Simulation summary

a-InGaZnO (In:Ga:Zn = 1:1:4), O atom (bonded to 1 In, 1 Ga and 2 Zn; 3.41 Å from the defect) at an O vacancy holding one H (charge +1; as H on metal; the missing O was bonded to 1 In, 1 Ga and 1 Zn; nearest metals In at 1.8 Å, Zn at 2.5 Å, Ga at 2.6 Å, In at 3.2 Å and Zn at 3.4 Å) | LAK on r²SCAN geometries (remark: such values missed their lab check; a learned potential made the glass) | quadrupole coupling C_Q of ¹⁷O: -2.75 MHz